Simulation summary

formula & system & method & remark & nearest W neighbor distance of the P solute [Å] & nearest Ti neighbor distance of the P solute [Å] & nearest N neighbor distance of the P solute [Å] & Bader charge on the P solute atom [e] & Voronoi cell volume of the P solute [Å³] \\
\hline
P at the coincidence interface of W(001) with TiN(001) & most stable site, one solute atom per 0.80 nm², matched at 8:9 surface cells, rotated by 45°, TiN strained by -0.2% and -0.2% & r2SCAN meta-GGA & an idealized interface, with no sites tried inside the TiN & 2.49 & 2.62 & 3.01 & -1.13 & 15.9 \\